Simulation summary

Cu4B4TeSSe6 in P1 by r²SCAN => computed band gap 1.57 eV
C8H10ClN3O in P-1 by DD-RSH-CAM => computed band gap 5.31 eV
Ga6NP4As in P3m1 by optB88-vdW => computed band gap 0.00 eV
Zr2CdAl in P4/mmm, at the lattice parameters of Zr2ZnAl by HSE06 => computed band gap 0.00 eV
CuAg3Zn2Si2S8 in P1, [010] axis strained by +2%, remaining dimensions unchanged by B1WC => computed band gap 2.34 eV
TiSSe4O12 in P-1 by sX-LDA => computed band gap 2.67 eV
Nb10Pb7 in P-31m, under biaxial strain of -1.6% in the (0001) plane by r²SCAN => computed band gap 0.00 eV
Cs3Cu2I in P4/mmm by r²SCAN (remark: doubtful: the gap is so narrow that the bands may be crossed or inverted) => computed band gap 0.07 eV
C12H16NiO2S8 in P-1 by rVV10 => computed band gap 0.56 eV
B4NAsSb2 in P3m1 by HSE06 => computed band gap 0.00 eV
Ag2MgSiTe4 in I-4 by B3LYP => computed band gap 2.08 eV
ordered TiSe1.5Te0.5 in P-6m2, uniaxial strain ε = -1.2% along [0001] by LDA => computed band gap 0.00 eV